## MgZnCo2F10 [C2]
LAK results
largest local spin magnetic moment μ_spin: 3.283 μB

## TiCrO3 [R32], +3% biaxial strain in the (0001) plane
GGA-PBE results
largest local spin magnetic moment μ_spin: 2.198 μB
energy relative to the unstrained structure: 15.52 meV atom⁻¹
mean biaxial stress (tension positive): 8.165 GPa